{"formula": "α-cristobalite SiO2(101) with 4.9 single silanols per nm²", "case": "gain peak (mostly the N-H stretch of NH bonded to C and Hf) in the infrared difference spectrum (after less before, reacting groups only, field normal to the surface, 20 cm-1 line width) of the step O-HfCl3* + MeNH2 → O-HfCl2(NHMe)* + HCl (earlier: HfCl4 binds at O-H and loses Cl as HCl), 1.6 nm² cell", "xc": "r2SCAN+rVV10", "remark": "such values missed their lab check in r2SCAN+rVV10; the product may have lower forms", "harmonic wavenumber [cm-1]": 3457}